## Ge$_{2}$SnN$_{4}$ (#160)
PET-OMAD-S (machine-learned potential) results
shear modulus (Hill average): 133.8 GPa
Young's modulus (Hill average): 328.0 GPa
elastic constant C11: 409.4 GPa
elastic constant C12: 109.2 GPa
elastic constant C13: 83.24 GPa
elastic constant C33: 426.2 GPa

## BaSrHf2O6 (P4/mmm)
CHGNet 0.3.0 (machine-learned potential) results
shear modulus (Hill average): 79.58 GPa
Young's modulus (Hill average): 204.2 GPa
Poisson's ratio (Hill average): 0.283
longitudinal speed of sound in a polycrystal: 5.832 km/s
transverse speed of sound in a polycrystal: 3.207 km/s
elastic Debye temperature: 435.9 K

## ThGeSe (I4/mmm)
DFT (PBEsol) results
shear modulus (Hill average): 54.80 GPa
Young's modulus (Hill average): 138.8 GPa
elastic constant C11: 167.9 GPa
elastic constant C12: 69.04 GPa
elastic constant C13: 66.38 GPa
elastic constant C33: 154.8 GPa

## RuMn (#221)
PET-OMat-S (machine-learned potential) results
shear modulus (Hill average): 104.3 GPa
Young's modulus (Hill average): 271.1 GPa
elastic constant C11: 311.8 GPa
elastic constant C12: 182.0 GPa
elastic constant C44: 143.4 GPa
Poisson's ratio (Hill average): 0.299

## CaB$_{6}$ (#221)
DFT (PBEsol) results
shear modulus (Hill average): 83.46 GPa
Young's modulus (Hill average): 211.8 GPa
elastic constant C11: 440.2 GPa
elastic constant C12: 8.69 GPa
elastic constant C44: 38.59 GPa
experiment: Young's modulus 451 GPa (298 K)

## Hf$_{3}$NbC$_{4}$ (#166)
MACE-MPA-0 (machine-learned potential) results
shear modulus (Hill average): 198.0 GPa
Young's modulus (Hill average): 484.6 GPa
elastic constant C11: 547.1 GPa
elastic constant C12: 155.6 GPa
elastic constant C13: 168.7 GPa
elastic constant C33: 550.0 GPa

## AlB$_{2}$ (#191)
PET-OMAD-S (machine-learned potential) results
shear modulus (Hill average): 104.8 GPa
Young's modulus (Hill average): 264.6 GPa
elastic constant C11: 564.4 GPa
elastic constant C12: 97.28 GPa
elastic constant C13: -0.44 GPa
elastic constant C33: 394.0 GPa
experiment: Young's modulus 500 GPa (platelet)

## geikielite (MgTiO3) (R-3)
PET-MAD-S 1.6 (machine-learned potential) results
shear modulus (Hill average): 91.74 GPa
Young's modulus (Hill average): 232.6 GPa
elastic constant C11: 320.9 GPa
elastic constant C12: 131.7 GPa
elastic constant C13: 83.64 GPa
elastic constant C33: 275.8 GPa

## In$_{3}$PAs$_{2}$ (#119)
DFT-LDA results
remark: doubtful
shear modulus (Hill average): 27.46 GPa
Young's modulus (Hill average): 72.08 GPa
elastic constant C11: 106.6 GPa
elastic constant C12: 34.12 GPa
elastic constant C13: 51.88 GPa
elastic constant C33: 88.25 GPa

## KSrWNbO6 (F-43m)
PET-OMat-S (machine-learned potential) results
shear modulus (Hill average): 58.51 GPa
Young's modulus (Hill average): 157.3 GPa
elastic constant C11: 234.7 GPa
elastic constant C12: 134.8 GPa
elastic constant C44: 65.04 GPa
Poisson's ratio (Hill average): 0.344

## PdPt$_{3}$Ge$_{2}$Si$_{2}$ (#6)
MACE-MPA-0 (machine-learned potential) results
shear modulus (Hill average): 51.91 GPa
Young's modulus (Hill average): 140.0 GPa
Poisson's ratio (Hill average): 0.348
longitudinal speed of sound in a polycrystal: 4.373 km/s
transverse speed of sound in a polycrystal: 2.109 km/s
elastic Debye temperature: 280.8 K

## SnSi$_{2}$ (#156)
DFT (r2SCAN) results
shear modulus (Hill average): 48.41 GPa
Young's modulus (Hill average): 118.6 GPa
elastic constant C11: 140.6 GPa
elastic constant C12: 38.72 GPa
elastic constant C13: 32.73 GPa